Computed values

Calculations on S on Ta's site at the 1/2⟨111⟩ 71° mixed dislocation in Ta [Im-3m, No. 229] (1/2⟨111⟩(110) slip system, dislocation line along ⟨111⟩, one defect every 8.5 Å along the dislocation) with PBEsol yield a nearest-neighbor distance of S at the dislocation core of 2.44 Å, a Löwdin atomic charge of S at the dislocation core of 0.09 e, a core-centre distance of the minimum-energy site of 0.9 Å and an excess Voronoi volume of the lowest-energy site, evaluated in the undecorated dislocation core of -4.4 %.